Relaxed structures from a DFT study of these cases:
- N on C's site with added H near the interface of nitrided SiO2 on the polar faces of 4H-SiC
- N on C's site near the interface of nitrided SiO2 on the polar faces of 4H-SiC

They can include metastable forms and reference structures, such as a clean host or a free molecule. Learned potentials proposed many of the starting structures, and made any amorphous part.

A periodic cell (C82H4N14O62Si122, charge +2), relaxed in r2SCAN:
284
Lattice="11.0972 0 0 -0.4268 11.089 0 -0.4669 -0.38 26.8402" pbc="T T T"
C 7.986 0.702 0.552
C 2.025 2.059 0.716
C 3.287 7.288 0.694
C 0.208 7.949 0.683
C 10.129 2.939 0.799
C 6.343 6.516 0.752
N 5.005 1.379 0.926
C 1.215 5.059 0.866
N 8.374 8.788 0.888
N 5.405 9.568 0.868
N 2.449 10.252 0.944
N 10.543 10.973 0.9
N 7.094 3.608 0.974
N 4.192 4.285 0.975
N 9.25 5.825 1.008
Si 9.729 1.137 1.308
Si 6.68 1.904 1.35
Si 5.028 7.854 1.273
Si 1.994 8.552 1.325
Si 10.046 9.29 1.289
Si 7.103 10.009 1.251
Si 1.576 0.326 1.357
Si 3.756 2.59 1.358
Si 0.763 3.333 1.423
Si 8.776 4.137 1.427
Si 5.842 4.778 1.43
Si 2.944 5.516 1.423
Si 8.049 7.078 1.399
Si 4.139 10.76 1.357
Si -0.158 6.251 1.462
C 9.683 1.136 3.217
C 6.709 1.859 3.246
C 4.994 7.775 3.197
C 1.992 8.499 3.229
C 10.125 9.241 3.21
C 7.128 10.03 3.188
C 1.577 0.38 3.252
C 3.712 2.594 3.261
C 0.745 3.336 3.295
C 8.831 4.09 3.3
C 5.855 4.831 3.302
C 2.882 5.565 3.296
C -0.12 6.29 3.318
C 7.98 7.059 3.28
C 4.142 10.736 3.251
Si 8.837 10.489 3.839
Si 6.276 0.143 3.872
Si 3.286 0.872 3.884
Si 0.299 1.607 3.88
Si 8.406 2.356 3.884
Si 5.425 3.092 3.892
Si 2.452 3.831 3.907
Si 10.546 4.563 3.916
Si 7.556 5.331 3.914
Si 4.583 6.065 3.897
Si 1.59 6.789 3.9
Si 9.689 7.541 3.898
Si 6.699 8.3 3.852
Si 3.71 9.008 3.854
Si 0.721 9.741 3.865
C 6.275 0.142 5.783
C 3.289 0.877 5.788
C 0.299 1.61 5.78
C 8.411 2.355 5.786
C 5.431 3.097 5.79
C 2.446 3.838 5.799
C 10.547 4.573 5.805
C 7.556 5.328 5.803
C 4.579 6.067 5.794
C 1.586 6.794 5.799
C 9.687 7.541 5.793
C 6.694 8.286 5.771
C 3.71 9.008 5.773
C 0.726 9.74 5.773
C 8.836 10.483 5.756
Si 1.581 0.374 6.386
Si 9.688 1.114 6.383
Si 6.706 1.864 6.405
Si 3.726 2.604 6.399
Si 0.734 3.338 6.397
Si 8.831 4.088 6.397
Si 5.851 4.827 6.408
Si 2.875 5.567 6.402
Si -0.13 6.309 6.398
Si 7.978 7.054 6.405
Si 4.994 7.788 6.403
Si 2.006 8.518 6.404
Si 10.116 9.262 6.398
Si 7.128 10.003 6.394
Si 4.14 10.734 6.399
C 1.583 0.371 8.282
C 9.688 1.111 8.275
C 6.705 1.87 8.31
C 3.731 2.609 8.291
C 0.734 3.341 8.292
C 8.825 4.095 8.283
C 5.847 4.827 8.311
C 2.876 5.568 8.297
C -0.135 6.316 8.291
C 7.98 7.051 8.313
C 4.991 7.784 8.312
C 2.004 8.518 8.32
C 10.118 9.265 8.309
C 7.127 10.001 8.302
C 4.138 10.734 8.313
Si -0.12 -0.097 8.921
Si 7.985 0.636 8.925
Si 4.997 1.375 8.927
Si 2.033 2.086 8.877
Si 10.09 2.844 8.859
Si 7.129 3.6 8.928
Si 4.145 4.332 8.931
Si 1.159 5.098 8.875
Si 9.265 5.811 8.922
Si 6.272 6.551 8.929
Si 3.285 7.288 8.933
Si 0.291 8.029 8.934
Si 8.41 8.779 8.928
Si 5.422 9.504 8.93
Si 2.429 10.242 8.935
C 10.082 2.843 10.72
C 1.157 5.111 10.75
C -0.112 -0.088 10.84
C 7.985 0.643 10.837
C 4.99 1.376 10.837
C 2.043 2.076 10.752
C 7.134 3.608 10.843
C 9.271 5.811 10.841
C 6.273 6.552 10.842
C 8.414 8.787 10.836
C 5.415 9.496 10.845
C 4.145 4.337 10.859
C 3.274 7.284 10.871
C 0.284 8.028 10.879
C 2.423 10.234 10.88
Si 0.725 3.337 11.146
Si 9.704 1.153 11.432
Si 6.698 1.882 11.441
Si 8.865 4.072 11.436
Si 2.834 5.543 11.449
Si 7.989 7.057 11.431
Si 1.985 8.507 11.439
Si 7.122 10.01 11.45
Si 4.145 10.74 11.447
Si 1.583 0.405 11.485
Si 3.702 2.607 11.453
Si 5.862 4.832 11.468
Si -0.122 6.281 11.474
Si 4.991 7.767 11.458
Si 10.112 9.295 11.462
C 0.729 3.33 12.878
C 9.724 1.178 13.344
C 6.676 1.895 13.322
C 7.991 7.067 13.306
C 7.111 10.016 13.349
C 4.126 10.717 13.35
C 3.685 2.623 13.378
C 8.901 4.062 13.369
C 5.896 4.846 13.434
C 2.813 5.526 13.401
C 4.949 7.737 13.401
N 1.979 8.5 13.357
C 10.126 9.314 13.383
C 1.601 0.407 13.494
C -0.12 6.279 13.455
Si 0.351 1.839 13.906
Si 8.404 2.366 13.942
Si 2.203 3.728 13.888
Si -0.375 4.381 13.914
Si 7.672 5.343 13.939
Si 3.697 9.007 13.907
Si 6.258 0.168 13.959
Si 3.333 0.899 14.014
Si 5.415 3.129 14.001
Si 4.536 5.983 13.954
Si 9.666 7.596 13.961
Si 6.701 8.278 13.976
Si 8.805 10.567 13.957
Si 1.562 6.713 14.077
Si 0.701 9.765 14.063
C 0.742 3.305 15.207
H 6.677 8.25 15.458
O 3.453 8.919 15.505
O 3.636 0.968 15.639
O 8.382 2.196 15.581
O 7.956 5.463 15.554
O 8.556 10.742 15.593
N 6.297 0.418 15.702
O 4.309 5.665 15.747
N 9.503 7.787 15.671
N 5.352 3.12 15.771
N 0.757 9.375 15.772
N 1.773 6.741 15.879
H 3.37 6.019 15.989
Si 7.925 0.757 16.22
Si 5.05 1.455 16.317
H 0.73 3.274 16.296
Si 2.142 8.447 16.333
Si 8.989 6.334 16.443
O 10.376 5.465 16.684
Si -0.62 8.78 16.692
Si 5.006 4.435 16.816
Si 0.631 6.231 17.2
O 6.106 5.262 17.638
O 0.113 7.698 17.667
O 7.908 0.864 17.793
O 8.235 6.8 17.76
O 2.661 8.431 17.828
O 9.813 9.692 17.828
O 4.898 1.519 17.926
O 3.916 3.926 17.904
Si 6.882 6.386 18.537
O 1.182 5.641 18.609
O 5.952 7.697 18.702
Si 3.988 2.555 18.816
O 0.253 0.662 18.864
O 2.5 1.977 18.985
Si 10.011 10.457 19.247
Si 7.615 0.372 19.304
O 2.05 10.413 19.337
O 5.992 10.358 19.333
Si 2.473 8.857 19.381
Si 1.702 0.729 19.598
Si 5.531 8.853 19.775
O 8.548 10.762 19.776
O 7.438 5.773 19.906
Si 0.687 6.357 20.047
O 3.94 8.778 20.029
O 10.146 6.197 20.085
O 1.424 7.823 20.061
O 7.445 1.725 20.156
O 4.64 2.778 20.251
O -0.37 9.793 20.573
Si 8.808 5.508 20.751
O 8.94 3.887 20.871
O 1.43 0.835 21.197
O 6.244 8.452 21.152
Si 7.939 2.702 21.368
O 1.2 5.645 21.399
Si 5.147 2.602 21.784
O 6.564 3.379 21.915
Si 0.212 10.647 21.859
O 5.46 1.06 22.173
O 8.565 6.16 22.193
O 7.587 10.44 22.167
O 8.677 1.836 22.518
Si 6.613 9.209 22.523
O 10.523 0.021 22.787
O 3.995 3.11 22.771
O 1.266 9.874 22.811
Si 8.972 0.322 23.025
Si 1.303 5.775 23.012
O 5.307 9.794 23.262
O 2.353 6.921 23.443
Si 7.733 6.61 23.489
O 7.356 8.168 23.459
Si 5.279 0.223 23.552
O 1.843 4.365 23.551
O 6.398 5.708 23.654
O -0.097 6.118 23.727
O 3.714 0.218 23.861
Si 3.193 3.656 24.056
Si 2.039 10.345 24.17
O 8.618 -0.001 24.585
O 4.596 7.314 24.698
O 6.134 0.855 24.793
O 4.21 4.676 24.79
Si 5.306 5.859 24.828
O 8.64 6.516 24.799
Si 2.999 7.518 24.794
O 2.583 9.053 24.946
O 1.504 0.123 25.126
O 2.652 2.526 25.078
Si 10.13 6.042 25.093
O -0.056 2.149 25.205
O 8.267 2.361 25.349
Si 7.598 0.861 25.523
O 9.989 4.462 25.462
Si 1.421 1.646 25.68
Si 9.734 2.905 25.817
O 2.528 6.691 26.118
O -0.289 7.142 26.115
O 6.145 5.863 26.205
H 0.793 4.683 26.616

A periodic cell (C82H4N14O62Si122, charge +1, net moment 1 μB), relaxed in r2SCAN:
284
Lattice="11.0972 0 0 -0.4268 11.089 0 -0.4669 -0.38 26.8402" pbc="T T T"
C 7.985 0.703 0.548
C 2.026 2.06 0.716
C 3.287 7.29 0.7
C 0.209 7.95 0.692
C 10.13 2.94 0.799
C 6.342 6.517 0.758
N 5.006 1.379 0.925
C 1.215 5.059 0.866
N 8.375 8.787 0.889
N 5.406 9.567 0.868
N 2.45 10.251 0.942
N 10.544 10.972 0.9
N 7.095 3.609 0.972
N 4.193 4.285 0.974
N 9.252 5.826 1.008
Si 9.729 1.136 1.31
Si 5.029 7.854 1.282
Si 1.994 8.553 1.334
Si 10.046 9.29 1.297
Si 7.104 10.008 1.255
Si 1.577 0.325 1.361
Si 6.681 1.904 1.353
Si 3.758 2.589 1.362
Si 0.764 3.333 1.426
Si 8.777 4.137 1.431
Si 5.843 4.778 1.436
Si 2.945 5.515 1.427
Si 8.05 7.078 1.405
Si 4.139 10.759 1.361
Si -0.157 6.251 1.469
C 9.684 1.135 3.216
C 6.71 1.858 3.244
C 4.995 7.774 3.2
C 1.993 8.498 3.232
C 10.126 9.24 3.213
C 7.13 10.03 3.187
C 1.579 0.379 3.252
C 3.713 2.592 3.26
C 0.746 3.335 3.294
C 8.832 4.089 3.3
C 5.856 4.829 3.304
C 2.883 5.564 3.296
C -0.119 6.288 3.32
C 7.981 7.058 3.281
C 4.143 10.735 3.25
Si 8.838 10.488 3.845
Si 6.277 0.141 3.876
Si 3.288 0.87 3.89
Si 0.3 1.605 3.884
Si 8.408 2.354 3.888
Si 5.427 3.09 3.897
Si 2.454 3.829 3.911
Si 10.548 4.562 3.922
Si 7.557 5.329 3.92
Si 4.584 6.064 3.904
Si 1.592 6.787 3.906
Si 9.691 7.54 3.905
Si 6.7 8.298 3.858
Si 3.712 9.007 3.861
Si 0.722 9.74 3.872
C 6.277 0.139 5.781
C 3.291 0.874 5.788
C 0.301 1.608 5.779
C 8.413 2.352 5.785
C 5.433 3.094 5.79
C 2.448 3.835 5.798
C 10.549 4.57 5.804
C 7.558 5.325 5.804
C 4.581 6.064 5.795
C 1.588 6.791 5.799
C 9.69 7.538 5.795
C 6.696 8.283 5.771
C 3.713 9.005 5.772
C 0.728 9.737 5.773
C 8.838 10.48 5.756
Si 1.582 0.371 6.393
Si 9.691 1.111 6.391
Si 6.708 1.861 6.411
Si 3.728 2.6 6.407
Si 0.736 3.336 6.403
Si 8.834 4.085 6.403
Si 5.853 4.824 6.417
Si 2.876 5.563 6.41
Si -0.127 6.305 6.407
Si 7.979 7.05 6.413
Si 4.995 7.785 6.412
Si 2.009 8.514 6.41
Si 10.119 9.259 6.407
Si 7.129 9.999 6.399
Si 4.143 10.73 6.406
C 1.585 0.367 8.281
C 9.691 1.107 8.276
C 6.708 1.864 8.307
C 3.733 2.605 8.291
C 0.736 3.338 8.29
C 8.829 4.091 8.282
C 5.849 4.823 8.312
C 2.878 5.564 8.298
C -0.13 6.312 8.293
C 7.982 7.047 8.312
C 4.994 7.78 8.312
C 2.008 8.515 8.316
C 10.122 9.262 8.311
C 7.129 9.996 8.299
C 4.142 10.729 8.311
Si -0.116 -0.102 8.932
Si 7.987 0.63 8.93
Si 5 1.37 8.934
Si 2.034 2.083 8.884
Si 10.095 2.84 8.866
Si 7.133 3.594 8.933
Si 4.146 4.328 8.942
Si 1.163 5.094 8.888
Si 9.268 5.807 8.928
Si 6.274 6.548 8.939
Si 3.288 7.284 8.945
Si 0.298 8.027 8.944
Si 8.412 8.775 8.935
Si 5.424 9.499 8.942
Si 2.432 10.238 8.942
C 10.089 2.84 10.722
C -0.106 -0.094 10.845
C 7.989 0.635 10.834
C 4.996 1.371 10.835
C 2.044 2.075 10.752
C 7.141 3.602 10.836
C 1.164 5.109 10.759
C 9.273 5.805 10.84
C 6.277 6.549 10.841
C 8.415 8.782 10.834
C 5.416 9.49 10.849
C 4.149 4.329 10.859
C 3.277 7.277 10.872
C 0.294 8.026 10.879
C 2.426 10.23 10.87
Si 0.732 3.335 11.159
Si 9.708 1.147 11.436
Si 6.703 1.874 11.442
Si 8.868 4.065 11.439
Si 7.992 7.053 11.436
Si 1.998 8.511 11.437
Si 1.599 0.402 11.497
Si 3.704 2.597 11.462
Si 5.865 4.826 11.475
Si 2.85 5.541 11.47
Si -0.125 6.282 11.475
Si 4.988 7.754 11.484
Si 10.115 9.281 11.471
Si 7.122 10.003 11.453
Si 4.141 10.734 11.458
C 0.735 3.32 12.89
C 9.724 1.172 13.34
C 6.681 1.878 13.317
C 7.984 7.059 13.308
C 7.114 10.006 13.349
C 3.687 2.618 13.38
C 8.904 4.055 13.372
C 5.904 4.827 13.403
C 2.823 5.518 13.42
C 4.957 7.716 13.41
N 1.97 8.487 13.364
C 10.118 9.306 13.389
C 4.129 10.707 13.357
C 1.602 0.401 13.498
C -0.129 6.266 13.454
Si 0.351 1.82 13.919
Si 8.405 2.356 13.933
Si 2.21 3.727 13.9
Si -0.371 4.371 13.914
Si 7.656 5.33 13.925
Si 9.657 7.587 13.937
Si 3.716 8.988 13.896
Si 6.255 0.151 13.958
Si 3.338 0.893 14.002
Si 5.423 3.121 13.994
Si 4.561 5.96 14.03
Si 1.557 6.714 14.003
Si 6.689 8.269 13.98
Si 8.808 10.56 13.955
Si 0.682 9.77 14.059
C 0.738 3.29 15.218
O 7.925 5.448 15.549
H 6.684 8.247 15.463
O 3.443 8.891 15.505
O 3.636 0.956 15.636
O 8.387 2.183 15.575
O 8.554 10.727 15.596
N 6.297 0.402 15.704
O 4.45 5.66 15.701
N 9.504 7.762 15.666
N 5.375 3.102 15.759
N 0.745 9.348 15.783
N 1.743 6.713 15.927
H 2.634 6.198 16.049
Si 7.921 0.748 16.208
Si 5.054 1.459 16.302
H 0.723 3.254 16.309
Si 8.939 6.329 16.434
Si 2.14 8.493 16.351
Si 5.003 4.483 16.738
O 10.316 5.444 16.736
Si 10.45 8.771 16.687
Si 0.541 6.209 17.275
O 6.105 5.207 17.69
O 0.08 7.696 17.686
O 7.913 0.862 17.786
O 3.905 3.935 17.839
O 8.198 6.811 17.754
O 2.64 8.434 17.849
O 9.795 9.689 17.829
O 4.896 1.52 17.917
Si 6.853 6.368 18.534
O 1.15 5.634 18.655
O 5.923 7.683 18.708
O 0.263 0.662 18.841
Si 3.989 2.589 18.767
O 2.502 1.994 18.967
Si 10.008 10.471 19.235
Si 7.613 0.38 19.292
O 6.003 10.35 19.337
Si 2.47 8.869 19.401
O 2.055 10.426 19.357
Si 1.708 0.751 19.581
Si 5.53 8.848 19.773
O 8.557 10.799 19.783
O 7.432 5.808 19.924
O 3.938 8.788 20.044
O 7.428 1.732 20.147
O 10.135 6.223 20.118
Si 0.673 6.373 20.087
O 1.422 7.832 20.087
O 4.621 2.811 20.224
O -0.372 9.809 20.565
Si 8.791 5.525 20.764
O 8.924 3.901 20.871
O 1.418 0.863 21.18
O 6.242 8.449 21.155
Si 7.919 2.713 21.355
O 1.191 5.648 21.425
Si 5.123 2.623 21.752
Si 0.208 10.673 21.845
O 6.544 3.393 21.9
O 5.437 1.08 22.155
O 8.562 6.161 22.216
O 7.59 10.437 22.163
O 8.653 1.844 22.509
Si 6.607 9.214 22.519
O 10.519 0.047 22.776
O 3.975 3.13 22.752
O 1.263 9.9 22.798
Si 8.965 0.333 23.015
Si 1.292 5.781 23.036
O 5.3 9.813 23.246
Si 5.275 0.243 23.535
Si 7.724 6.619 23.503
O 2.346 6.928 23.452
O 7.339 8.175 23.469
O 1.829 4.372 23.578
O 6.394 5.71 23.661
O -0.109 6.131 23.741
O 3.712 0.233 23.857
Si 3.188 3.659 24.053
Si 2.037 10.36 24.16
O 8.617 0.007 24.576
O 4.593 7.319 24.694
O 6.137 0.869 24.776
O 4.206 4.677 24.787
Si 5.299 5.863 24.833
O 8.63 6.532 24.816
Si 2.998 7.53 24.798
O 2.583 9.066 24.932
O 1.499 0.13 25.121
O 2.656 2.523 25.073
Si 10.118 6.05 25.108
O -0.053 2.16 25.205
O 8.268 2.365 25.347
Si 7.596 0.866 25.519
O 9.979 4.466 25.461
Si 1.422 1.651 25.683
Si 9.733 2.908 25.822
O 2.528 6.705 26.121
O -0.29 7.146 26.122
O 6.137 5.867 26.207
H 0.793 4.685 26.616

A periodic cell (C82H4N14O62Si122), relaxed in r2SCAN:
284
Lattice="11.0972 0 0 -0.4268 11.089 0 -0.4669 -0.38 26.8402" pbc="T T T"
C 7.989 0.699 0.545
C 2.03 2.055 0.714
C 3.292 7.285 0.696
C 0.213 7.945 0.688
C 10.134 2.936 0.796
C 6.346 6.512 0.754
N 5.01 1.373 0.921
C 1.22 5.054 0.862
N 8.38 8.783 0.885
N 5.411 9.562 0.864
N 2.455 10.246 0.939
N 10.548 10.967 0.896
N 7.1 3.604 0.969
N 4.198 4.28 0.969
N 9.256 5.82 1.002
Si 9.734 1.131 1.309
Si 5.033 7.849 1.282
Si 1.999 8.547 1.334
Si 10.051 9.285 1.298
Si 7.109 10.003 1.255
Si 1.582 0.32 1.362
Si 6.685 1.899 1.353
Si 3.763 2.584 1.362
Si 0.768 3.329 1.426
Si 8.781 4.132 1.432
Si 5.848 4.773 1.435
Si 2.949 5.51 1.425
Si 8.055 7.072 1.403
Si 4.145 10.754 1.361
Si -0.153 6.246 1.467
C 1.584 0.373 3.248
C 9.69 1.129 3.212
C 6.716 1.852 3.242
C 5.001 7.768 3.196
C 1.999 8.492 3.228
C 10.132 9.235 3.209
C 7.136 10.025 3.183
C 4.149 10.728 3.247
C 3.719 2.586 3.256
C 0.751 3.329 3.291
C 8.838 4.084 3.297
C 5.863 4.824 3.299
C 2.889 5.559 3.291
C -0.113 6.283 3.316
C 7.988 7.052 3.276
Si 8.845 10.482 3.847
Si 6.283 0.135 3.878
Si 3.294 0.864 3.891
Si 0.307 1.599 3.885
Si 8.414 2.349 3.889
Si 5.433 3.085 3.897
Si 2.46 3.823 3.91
Si 10.554 4.557 3.923
Si 7.564 5.325 3.921
Si 4.59 6.058 3.903
Si 1.598 6.781 3.906
Si 9.698 7.534 3.906
Si 6.707 8.293 3.858
Si 3.718 9.001 3.862
Si 0.728 9.734 3.874
C 6.284 0.132 5.778
C 3.298 0.867 5.784
C 0.308 1.601 5.776
C 8.421 2.346 5.781
C 5.44 3.088 5.784
C 2.455 3.827 5.791
C 10.557 4.566 5.8
C 7.566 5.321 5.8
C 4.588 6.057 5.789
C 1.596 6.784 5.795
C 9.698 7.533 5.792
C 6.705 8.277 5.764
C 3.72 8.997 5.768
C 0.736 9.731 5.771
C 8.846 10.475 5.753
Si 1.59 0.364 6.4
Si 9.699 1.105 6.394
Si 6.715 1.855 6.413
Si 3.735 2.594 6.407
Si 0.744 3.33 6.404
Si 8.841 4.08 6.405
Si 5.861 4.819 6.417
Si 2.884 5.555 6.41
Si -0.118 6.3 6.413
Si 7.989 7.046 6.417
Si 5.006 7.778 6.41
Si 2.017 8.506 6.416
Si 10.127 9.253 6.414
Si 7.138 9.993 6.402
Si 4.149 10.723 6.409
C 1.595 0.358 8.281
C 9.698 1.101 8.272
C 6.714 1.859 8.301
C 3.741 2.597 8.284
C 0.745 3.332 8.28
C 8.837 4.087 8.277
C 5.86 4.817 8.306
C 2.887 5.552 8.287
C -0.12 6.307 8.293
C 7.995 7.044 8.31
C 5.008 7.771 8.3
C 2.018 8.501 8.312
C 10.133 9.256 8.309
C 7.138 9.988 8.294
C 4.148 10.719 8.306
Si -0.108 -0.107 8.944
Si 7.992 0.623 8.93
Si 5.005 1.36 8.932
Si 2.041 2.077 8.888
Si 10.104 2.836 8.866
Si 7.142 3.588 8.934
Si 4.156 4.319 8.939
Si 1.173 5.084 8.891
Si 9.278 5.803 8.933
Si 6.288 6.542 8.939
Si 3.304 7.269 8.94
Si 8.426 8.773 8.947
Si 5.433 9.489 8.94
Si 0.308 8.022 8.959
Si 2.439 10.221 8.953
C 2.05 2.067 10.744
C 10.093 2.84 10.711
C -0.102 -0.089 10.845
C 7.986 0.629 10.819
C 4.995 1.358 10.826
C 7.149 3.594 10.832
C 4.163 4.318 10.848
C 1.173 5.094 10.757
C 9.283 5.804 10.838
C 6.297 6.54 10.837
C 3.302 7.253 10.838
C 8.433 8.786 10.841
C 5.426 9.478 10.84
C 0.305 8.023 10.882
C 2.432 10.202 10.868
Si 0.733 3.319 11.182
Si 9.699 1.153 11.438
Si 6.702 1.866 11.439
Si 8.879 4.064 11.444
Si 8.01 7.059 11.444
Si 4.144 10.717 11.449
Si 1.605 0.387 11.508
Si 3.707 2.591 11.456
Si 5.878 4.819 11.473
Si 2.861 5.525 11.465
Si -0.11 6.279 11.48
Si 5.006 7.743 11.476
Si 2.017 8.47 11.484
Si 10.139 9.299 11.517
Si 7.13 10.002 11.465
C 0.712 3.308 12.908
C 9.678 1.206 13.306
C 6.664 1.882 13.31
C 8.022 7.074 13.313
N 2.141 8.308 13.266
C 4.109 10.686 13.338
C 1.632 0.476 13.415
C 3.699 2.612 13.364
C 8.905 4.07 13.371
C 5.915 4.832 13.4
C 2.84 5.476 13.42
C -0.105 6.292 13.446
C 4.992 7.713 13.406
C 10.098 9.353 13.405
C 7.096 10.024 13.35
Si 6.228 0.15 13.944
Si 8.389 2.367 13.921
Si 2.204 3.701 13.891
Si -0.36 4.383 13.914
Si 7.673 5.347 13.921
Si 1.608 6.752 13.929
Si 3.678 8.948 13.867
Si 3.319 0.886 13.972
Si 0.318 1.777 14
Si 5.415 3.125 13.981
Si 4.567 5.959 14.027
Si 9.703 7.642 13.957
Si 6.715 8.28 13.969
Si 8.801 10.599 14.006
Si 0.19 10.42 14.512
C 0.756 3.33 15.231
O 7.925 5.459 15.549
H 6.709 8.25 15.453
O 3.446 8.911 15.485
O 3.575 0.968 15.617
O 8.339 2.197 15.566
O 8.389 10.706 15.626
N 6.223 0.426 15.69
O 4.468 5.686 15.703
N 9.529 7.768 15.69
N 5.333 3.114 15.752
N 1.74 6.747 15.903
N 0.728 9.407 15.903
H 2.632 6.241 16.035
Si 7.836 0.777 16.205
Si 4.987 1.472 16.281
H 0.757 3.322 16.323
Si 2.132 8.529 16.317
Si 8.955 6.33 16.428
Si 4.99 4.495 16.732
O 10.326 5.438 16.73
Si 10.45 8.766 16.75
Si 0.555 6.213 17.248
O 6.097 5.201 17.697
O 0.06 7.667 17.735
O 7.829 0.915 17.788
O 3.889 3.956 17.843
O 8.21 6.79 17.758
O 2.643 8.428 17.824
O 4.843 1.525 17.903
O 9.719 9.642 17.887
Si 6.859 6.362 18.525
O 1.164 5.625 18.635
O 5.941 7.687 18.706
O 0.266 0.634 18.822
Si 3.962 2.603 18.758
O 2.478 2.007 18.979
Si 9.98 10.476 19.243
Si 7.585 0.415 19.289
Si 2.474 8.861 19.369
O 2.061 10.421 19.362
O 6.008 10.352 19.355
Si 1.702 0.74 19.567
O 8.98 -0.192 19.793
Si 5.531 8.845 19.766
O 7.428 5.807 19.925
O 3.94 8.781 20.026
O 10.141 6.21 20.115
Si 0.681 6.371 20.055
O 1.43 7.831 20.079
O 7.374 1.757 20.16
O 4.606 2.815 20.216
O -0.408 9.81 20.58
Si 8.791 5.528 20.757
O 8.91 3.903 20.887
O 1.404 0.859 21.169
O 6.23 8.442 21.159
Si 7.893 2.723 21.362
O 1.195 5.651 21.408
Si 5.106 2.626 21.741
Si 0.193 10.678 21.841
O 6.521 3.405 21.916
O 5.426 1.085 22.154
O 8.563 6.174 22.209
O 7.597 10.425 22.158
O 8.626 1.843 22.511
Si 6.604 9.211 22.516
O 3.954 3.125 22.741
O 10.516 0.066 22.784
O 1.249 9.904 22.798
Si 8.957 0.335 23.009
Si 1.288 5.784 23.016
O 5.304 9.82 23.249
O 2.343 6.926 23.445
Si 5.271 0.248 23.534
Si 7.724 6.621 23.497
O 7.33 8.175 23.475
O 1.819 4.377 23.572
O 6.396 5.709 23.658
O -0.111 6.133 23.73
O 3.708 0.231 23.858
Si 3.177 3.661 24.044
Si 2.03 10.358 24.156
O 8.606 0.006 24.57
O 4.591 7.317 24.683
O 6.131 0.877 24.776
O 4.203 4.677 24.773
Si 5.297 5.861 24.826
O 8.631 6.529 24.81
Si 2.995 7.527 24.79
O 2.578 9.062 24.924
O 1.499 0.128 25.123
O 2.649 2.527 25.069
Si 10.121 6.048 25.099
O -0.053 2.157 25.204
O 8.269 2.364 25.346
Si 7.593 0.866 25.517
O 9.982 4.464 25.453
Si 1.422 1.649 25.683
Si 9.734 2.907 25.82
O 2.532 6.703 26.116
O -0.287 7.143 26.116
O 6.132 5.863 26.201
H 0.796 4.68 26.611
